When a substrate-free layer, 1.13 nm thick, parallel to the (110) plane of CuAl2 [I4/mcm, #140] (conduction along [001] at 300 K, partitioned by atomic-sphere projection weights, slab of 11 atomic layers cleaved to leave Al 0.77 Å above the underlying Cu plane on each face) is calculated with r2SCAN, the fraction of the ballistic conductance carried by layer 1 from the top (Al) is 3.7 %, the fraction of the ballistic conductance carried by layer 2 from the top (Cu) is 20.3 %, the fraction of the ballistic conductance carried by layer 3 from the top (Al) is 4.1 %, the fraction of the ballistic conductance carried by layer 4 from the top (Al) is 7.6 %, the fraction of the ballistic conductance carried by layer 5 from the top (Al) is 4.5 % and the fraction of the ballistic conductance carried by layer 6 from the top (Cu) is 19.8 %.